monoclinic HfO₂, native O interstitial, total magnetic moment 0 μB for q = +2 and 1 μB for q = +1 / HSE06 / (+1/+2) level relative to the valence band maximum: 0.91 eV / (+1/+2) level's depth below the conduction band minimum: 4.81 eV